r²SCAN, from the Fermi surface gives MgSc3N4 (Pm-3m) a direction-averaged plasma frequency of 3.19 eV.
r²SCAN, from the Fermi surface predicts that Sr2MgSbO6 (Fm-3m) has a direction-averaged plasma frequency of 1.94 eV.
r²SCAN, from the Fermi surface predicts that PtGe2 (Pnnm) has a direction-averaged plasma frequency of 4.30 eV.
r²SCAN, from the Fermi surface gives Sn2WS2 (P-6m2) a direction-averaged plasma frequency of 6.69 eV.
r²SCAN, from the Fermi surface predicts that ThCoGe (Pnma) has a direction-averaged plasma frequency of 1.30 eV.
r²SCAN, from the Fermi surface predicts that Sr2AlSiO6 (Fm-3m) has a direction-averaged plasma frequency of 2.49 eV.
r²SCAN, from the Fermi surface gives CuAu2Zn3 (P-3m1) a direction-averaged plasma frequency of 8.78 eV.
r²SCAN, from the Fermi surface predicts that AgHg3 (Pm-3m) has a direction-averaged plasma frequency of 7.55 eV.
r²SCAN, from the Fermi surface predicts that Heusler LiPd2Ga has a direction-averaged plasma frequency of 6.98 eV.
r²SCAN, from the Fermi surface gives Sr3Ti3O8 (Pmmm) a direction-averaged plasma frequency of 2.51 eV.
r²SCAN, from the Fermi surface predicts that CsNa4Ba (F-43m) has a direction-averaged plasma frequency of 1.70 eV.
r²SCAN+rVV10, from the Fermi surface gives Ag2SeS (P-4m2) a direction-averaged plasma frequency of 4.39 eV.